Simulation summary

Within r²SCAN, tetragonal ScMgGa2 [P4/mmm, tetragonal] is found to have a shear elastic modulus of 33 GPa and a Young modulus of 86 GPa.
Mo3S4 [R-3] was studied in GGA-PBEsol, where its shear elastic modulus equals 34 GPa and its Young modulus equals 89 GPa.
InGa4Sb5 [Imm2] was studied in r2SCAN+rVV10, where its shear elastic modulus equals 32 GPa and its Young modulus equals 79 GPa.
A15 Mo3Os [Pm-3n] was studied in r²SCAN, where its shear elastic modulus equals 129 GPa and its Young modulus equals 340 GPa.